Calculated properties

When C at a vacancy trap on the Si sublattice of ruthenium monosilicide (RuSi) in Pm-3m (relative to the vacancy-free host, C adjacent to 1 Si and 4 Ru, CH4 as C source and H2 as by-product, pure Si as reservoir for the removed Si) is calculated with r2SCAN+rVV10 on rescaled r2SCAN geometries (remark: not checked against measurements), the solution energy E_sol excluding zero-point energy is 4.28 eV and the solution energy with zero-point vibrational energy (ZPVE) evaluated at the r2SCAN level is 3.73 eV.
When C_i in nickel monoaluminide (NiAl) in Pm-3m (most stable site, C taken from diamond) is calculated with PBEsol on rescaled r2SCAN geometries (remark: not checked against measurements), the solution energy E_sol excluding zero-point energy is 3.01 eV.
We ran r2SCAN meta-GGA on interstitially incorporated Tl in amorphous SiO2 (q = +1, midgap Fermi level, mean over the most stable site in each supercell) (remark: not checked against measurements; a learned potential made the glass) and found that its E_sol (ref. bulk Tl) is -0.13 eV and its formation energy with μ_Tl set to the energy of an isolated Tl atom is -2.21 eV.
We ran r2SCAN+rVV10 on rescaled r2SCAN geometries on interstitial O in Ni2Al3 in P-3m1 (most stable site, O next to 4 Al, host Ni displaced off the lattice sites, O taken from O2 gas) (remark: not checked against measurements) and found that its solution energy E_sol excluding zero-point energy is -2.70 eV and its solution energy with zero-point vibrational energy (ZPVE) evaluated at the r2SCAN level is -2.68 eV.
When one N2 molecule in SiO2 (amorphous, densified) (lowest-energy interstitial site of one cell, centre 2.89 Å from the nearest pristine host atom, shortest contact with the host N···O 2.78 Å) is calculated with PBE0-D3(BJ) on r2SCAN+rVV10 geometries (remark: not checked against measurements; the glass is a bond-switching model), the binding energy of the dissolved species in the host (free gas as zero, negative if bound) is -0.11 eV.
When Sn_i in zirconium mononitride (ZrN) in Fm-3m is calculated with r2SCAN meta-GGA (remark: not checked against measurements; it pushes an atom of N off its site), the dissolution energy of Sn, referenced to bulk Sn is 12.28 eV.
When Ni_Ti in AlTiN2 in I41/amd (ordered phase of the alloy) is calculated with PBEsol on r2SCAN geometries (remark: not checked against measurements), the dissolution energy of Ni with elemental bulk Ni and Ti as reference states is 4.35 eV.
We ran r2SCAN+rVV10 on one triplet O2 molecule in amorphous silicon oxycarbide with 9% C and no H (modelled as Si42C10O64) (at one cell's lowest site, centred 3.08 Å from the nearest atom of the undisturbed glass, closest contact O to O 3.04 Å) (remark: not checked against measurements; the glass is a bond-switching model; the search can miss sites where the gas takes an electron or reacts) and found that its binding energy of the dissolved species in the host (free gas as zero, negative if bound) is -0.32 eV and its ZPE correction to the solution energy is 0.02 eV.
We ran RPBE on r2SCAN geometries on Si_Ti in titanium diboride (TiB2) in P6/mmm (remark: not checked against measurements; may not be converged with the cell's size) and found that its dissolution energy of Si with elemental bulk Si and Ti as reference states is 5.88 eV.
When one CO2 molecule in a-SiN:H with 20 at.% H (Si44N62H26 model) (lowest-energy interstitial site of one cell, centre 2.11 Å from the nearest pristine host atom, shortest contact with the host O···H 2.07 Å) is calculated with r2SCAN on r2SCAN+rVV10 geometries (remark: not checked against measurements; the glass is a bond-switching model; for the intact gas, which may also react with the glass), the binding energy of the dissolved species in the host (free gas as zero, negative if bound) is 0.17 eV.
We ran rev-vdW-DF2 on r2SCAN+rVV10 geometries on one Kr atom in porous organosilicate glass (SiCOH) with two methyl groups to three Si (modelled as Si27C18O45H54) (at one cell's lowest site, centred 2.85 Å from the nearest atom of the undisturbed glass, closest contact Kr to H 3.07 Å) (remark: not checked against measurements; the glass is a bond-switching model) and found that its binding energy of the dissolved species in the host (free gas as zero, negative if bound) is -0.25 eV.
We ran PBEsol on r2SCAN geometries on an extra Ru atom in amorphous La2Si2O7 (charge +2, Fermi level at mid-gap, mean over cells' lowest sites) (remark: not checked against measurements; a learned potential made the glass) and found that its E_sol (ref. bulk Ru) is 3.27 eV and its formation energy with μ_Ru set to the energy of an isolated Ru atom is -4.50 eV.
We ran DD-PBE0 on r2SCAN geometries on interstitially incorporated Zn in amorphous Al2SiO5 (q = +1, midgap Fermi level, mean over the most stable site in each supercell) (remark: not checked against measurements; a learned potential made the glass) and found that its formation energy with μ_Zn set to the energy of an isolated Zn atom is -0.27 eV.
We ran PBEsol on rescaled r2SCAN geometries on B trapped at a vacancy of C in Ti2AlC in P63/mmc (B next to 6 Ti, including the vacancy's formation, B taken from B2H6 with release of H2, removed C referred to the pure element) (remark: not checked against measurements) and found that its solution energy E_sol excluding zero-point energy is 1.60 eV and its solution energy with zero-point vibrational energy (ZPVE) evaluated at the r2SCAN level is 1.28 eV.
We ran DD-PBE0 on r2SCAN geometries on interstitially incorporated Ru in amorphous Ta2O5 (q = +3, midgap Fermi level, mean over the most stable site in each supercell) (remark: not checked against measurements; a learned potential made the glass) and found that its formation energy with μ_Ru set to the energy of an isolated Ru atom is -5.19 eV.
We ran optB86b-vdW on r2SCAN geometries on Si_Ti in titanium mononitride (TiN) in Fm-3m (remark: not checked against measurements) and found that its dissolution energy of Si with elemental bulk Si and Ti as reference states is 3.68 eV.
When one Kr atom in methyl-terminated OSG (SiCOH) with Me/Si ≈ 0.33 (Si30C10O55H30 cell) (lowest-energy interstitial site of one cell, centre 2.74 Å from the nearest pristine host atom, shortest contact with the host Kr···H 3.02 Å) is calculated with r2SCAN+rVV10 (remark: not checked against measurements; the glass is a bond-switching model), the binding energy of the dissolved species in the host (free gas as zero, negative if bound) is -0.25 eV and the ZPE correction to the solution energy is 0.01 eV.
We ran HSE06 on r2SCAN geometries on interstitially incorporated In in amorphous SiO2 (q = +2, midgap Fermi level, mean over the most stable site in each supercell) (remark: not checked against measurements; a learned potential made the glass) and found that its formation energy with μ_In set to the energy of an isolated In atom is 1.05 eV.
We ran RPBE on r2SCAN geometries on Zn_Ti in titanium disilicide (TiSi2) in Fddd (rich limits from the elemental reference phases or the onset of spontaneous vacancy formation, neglecting secondary compound phases) (remark: not checked against measurements) and found that its solution energy of Zn under Ti-rich conditions, relative to bulk Zn is 3.43 eV and its solution energy of Zn under Si-rich conditions, relative to bulk Zn is 1.89 eV.
We ran r2SCAN meta-GGA on interstitially incorporated Ru in amorphous La2O3 (q = +2, midgap Fermi level, mean over the most stable site in each supercell) (remark: not checked against measurements; a learned potential made the glass; the glass settled further in some cells) and found that its E_sol (ref. bulk Ru) is 1.04 eV and its formation energy with μ_Ru set to the energy of an isolated Ru atom is -5.24 eV.
We ran r2SCAN meta-GGA on Co_Ti in titanium monocarbide (TiC) in Fm-3m (rich limits from the elemental reference phases or the onset of spontaneous vacancy formation, neglecting secondary compound phases) (remark: not checked against measurements) and found that its solution energy of Co under Ti-rich conditions, relative to bulk Co is 3.24 eV and its solution energy of Co under C-rich conditions, relative to bulk Co is 2.44 eV.
We ran r2SCAN+rVV10 on one Ne atom in hydrogenated a-SiCN containing 39 atom % H (Si36N22C28H54 supercell) (lowest-energy interstitial site of one cell, centre 2.54 Å from the nearest pristine host atom, shortest contact with the host Ne···H 2.55 Å) (remark: not checked against measurements; the glass is a bond-switching model) and found that its binding energy of the dissolved species in the host (free gas as zero, negative if bound) is -0.15 eV and its ZPE correction to the solution energy is 0.01 eV.
We ran HSE06 on r2SCAN geometries on interstitially incorporated Ru in amorphous Hf2Si2O5N2 (q = -1, midgap Fermi level, mean over the most stable site in each supercell) (remark: not checked against measurements; a learned potential made the glass) and found that its formation energy with μ_Ru set to the energy of an isolated Ru atom is -1.95 eV.
We ran r2SCAN meta-GGA on F_i in cobalt monoaluminide (CoAl) in Pm-3m (most favorable position, F surrounded by 2 Al and 2 Co atoms, supplied by HF decomposition with H2 evolution) (remark: not checked against measurements; run without spin, though r2SCAN would give the crystal moments) and found that its solution energy E_sol excluding zero-point energy is 4.27 eV and its ZPE-corrected solution energy is 4.23 eV.
We ran optB86b-vdW on r2SCAN geometries on Co_V in divanadium nitride (V2N) in P-31m (rich limits from the elemental reference phases or the onset of spontaneous vacancy formation, neglecting secondary compound phases) (remark: not checked against measurements) and found that its solution energy of Co under V-rich conditions, relative to bulk Co is 1.93 eV and its solution energy of Co under N-rich conditions, relative to bulk Co is 0.29 eV.
When Au_i in tantalum monocarbide (TaC) in Fm-3m is calculated with RPBE on r2SCAN geometries (remark: not checked against measurements; it pushes an atom of C off its site), the dissolution energy of Au, referenced to bulk Au is 9.97 eV.
When N_i in purple gold (AuAl2) in Fm-3m (ground-state site, N source gas: N2) is calculated with r2SCAN+rVV10 on rescaled r2SCAN geometries (remark: not checked against measurements), the solution energy E_sol excluding zero-point energy is 1.26 eV and the solution energy with zero-point vibrational energy (ZPVE) evaluated at the r2SCAN level is 1.26 eV.
We ran PBEsol on r2SCAN geometries on Si_N in tantalum mononitride (TaN) in P-6m2 (remark: not checked against measurements; may not be converged with the cell's size) and found that its E_sol(Si) vs. bulk Si and N2 is 6.05 eV.
We ran r2SCAN meta-GGA on substitutional gold on the nitrogen site in cubic HfN (hafnium(III) nitride) in Fm-3m (remark: not checked against measurements) and found that its E_sol(Au) vs. bulk Au and N2 is 8.01 eV.
When one Ar atom in H-containing amorphous SiOCN (11 at.% H, simulated as Si40O40N18C10H14) (lowest-energy interstitial site of one cell, centre 2.91 Å from the nearest pristine host atom, shortest contact with the host Ar···H 2.90 Å) is calculated with PBE0-D3(BJ) on r2SCAN+rVV10 geometries (remark: not checked against measurements; the glass is a bond-switching model), the binding energy of the dissolved species in the host (free gas as zero, negative if bound) is -0.27 eV.
We ran r2SCAN meta-GGA on an interstitial K in organosilicate glass (SiCOH), CH3/Si = 1/3 (q = +1, midgap Fermi level, mean over the most stable site in each supercell) (remark: not checked against measurements; the glass is a bond-switching model) and found that its E_sol (ref. bulk K) is -1.94 eV and its formation energy with μ_K set to the energy of an isolated K atom is -2.79 eV.
We ran r2SCAN+rVV10 on one H2 molecule in fluorosilicate glass (SiOF) with 7 atomic percent fluorine (model composition Si36F8O68) (lowest-energy interstitial site of one cell, centre 2.97 Å from the nearest pristine host atom, shortest contact with the host H···F 2.82 Å) (remark: not checked against measurements; the glass is a bond-switching model) and found that its binding energy of the dissolved species in the host (free gas as zero, negative if bound) is -0.12 eV and its ZPE correction to the solution energy is 0.04 eV.